First-principles data

| crystal | case | theory | remark | result |
|---|---|---|---|---|
| clean (100) surface of TiN | reaction [C6H6N]* + Mo(CO)6 → [C6H6N]Mo(CO)5* + CO at a full inhibitor layer of aniline (bound by aniline → C6H6N* + ½ H2; 4.5 per nm²), less one molecule per cell,, surface cell area 1.78 nm² | r2SCAN+rVV10 | - | Bader partial charge on the reacting N atom in the transition-state structure -1.26 e; Bader partial charge on the reacting Mo atom in the transition-state structure 1.48 e; Bader partial charge on the reacting C atom in the transition-state structure 1.10 e |
| amorphous HfO2 with 6.7 OH/nm² | tetrakis(dimethylamido)hafnium adsorbed on a full inhibitor layer of 1-hexyne (bound by BuCCH + OH* → C6H9* + H2O; 5.0 per nm²), less one molecule per cell,, supercell area 1.19 nm², p_gas = 10 Pa | transition-state theory on r2SCAN+rVV10 | not checked against measurements; one patch of a glass that a learned potential made; with estimated vibrations | log10 θ_mol,eq (fractional, non-reactive) at 250 °C -8.1 |
| methylated amorphous SiO2 (a model of SiOCH), with 2.8 Si-CH3 and 1.4 OH per nm² | reaction Si(NCO)4 → SiC4N4O4(CH3)* (in which the surface's Si-C bond parts, with what it took from the surface in brackets), 1.45 nm² cell, gas at 10 Pa | transition-state theory on rev-vdW-DF2//r2SCAN+rVV10 | this method missed its lab check on sticking probabilities; one patch of a glass that a learned potential made; the slab may have a lower form; with estimated vibrations | log10 of the net rate per site in s⁻¹ at 150 °C, for this reaction in the absence of competing ones -25.2; log10 of the net rate per site in s⁻¹ at 250 °C, for this reaction in the absence of competing ones -20.9; log10 of the net rate per site in s⁻¹ at 350 °C, for this reaction in the absence of competing ones -18.0; log10 of the net rate per site in s⁻¹ at 450 °C, for this reaction in the absence of competing ones -15.9 |
| bare W(110) surface | reaction MoO2Br2 → MoO2Br* + Br* at a full inhibitor layer of aniline (bound by aniline → C6H6N* + ½ H2; 2.7 per nm²), less one molecule per cell,, surface cell area 1.48 nm² | rev-vdW-DF2//r2SCAN+rVV10 | not checked against measurements | TS energy relative to separated reactants -5.05 eV; reaction barrier from the adsorbed state 0.22 eV; ΔETS, inhibited minus uninhibited surface, each at its best site -0.02 eV; energy change of reaction from isolated reactants to adsorbed products -5.15 eV |
| bare Ru(0001) | reaction [C6H8]H* + RuO4 → [C6H8]ORuO2(OH)* at a full inhibitor layer of 1-hexyne (bound by BuCCH → C6H9* + ½ H2; 6.3 per nm²), 1.57 nm² cell | r2SCAN+rVV10 | not checked against measurements | energy change of reaction from isolated reactants to adsorbed products -1.54 eV |
| bare Cu(111) surface | dicarbonyl(cyclopentadienyl)(ethyl)ruthenium adsorbed on a full inhibitor layer of butanethiol (bound by BuSH → C4H9S* + ½ H2; 6.1 per nm²), less one molecule per cell,, surface cell area 1.48 nm² | rev-vdW-DF2//r2SCAN+rVV10 | not checked against measurements | non-dissociative adsorption energy (negative if bound) -0.46 eV |